Calculated properties

crystal  space group  method  result
CsNi3Ag5  P4/nmm, tetragonal  r²SCAN  computed VBM–CBM gap 0.0 eV
ZrNbO4  P-1  r²SCAN  volume per atom 11 Å³ per atom